Computed values

[r²SCAN] NbRu2Al3 (space group P4/mmm): bulk modulus B = 189 GPa
[LDA] Cu3In2 (space group P-3m1), on the lattice of Ni3In2: DOS within ~0.2 eV of EF = 0.230 states/eV per atom
[r²SCAN] monoclinic CoGe2 (space group C2/m), +2% biaxial strain parallel to (001): DOS within ~0.2 eV of EF = 0.497 states/eV per atom, strain energy per atom = 8.097 meV per atom, average in-plane stress (tensile positive) = 4.346 GPa
[r²SCAN+rVV10] triclinic C4H5PO4S (space group P-1) (remark: without LO-TO splitting): highest Γ-point phonon frequency = 3167 cm⁻¹